Calculated properties

Compound & Symmetry & System & Theory & Result \\
\hline
Ba$_{2}$(C$_{3}$O$_{3}$N$_{3}$)(OCN) & P-1, #2 & conduction electrons & HSE06 + spin-orbit coupling & thermopower at 600 K for a doping level of 1e+18 cm⁻³ -679 μV/K; thermopower at 600 K for a doping level of 1e+19 cm⁻³ -481 μV/K; thermopower at 600 K for a doping level of 1e+20 cm⁻³ -283 μV/K; thermopower at 600 K for a doping level of 1e+21 cm⁻³ -90 μV/K \\
FeOF (iron(III) oxyfluoride) & Pmn2$_{1}$, #31 & calculated at 300 K & r2SCAN+U & 100 × F$_{cubic}$/F$_{harmonic}$ at classical thermal displacements 16; percentage contribution of four-phonon processes to the scattering of heat-carrying phonons 8; percentage of κ$_{lat}$ carried by phonon coherences 4 \\